1. Pd4Cu3As (space group I4/mmm), neutral As vacancy, 32-atom supercell: LDA density of states within about 0.4 eV of the Fermi level 0.376 states/eV per atom
2. KNa2P(110) surface (space group Fm-3m), 7.6 Å thick layer: HSE06 computed band gap 0.6 eV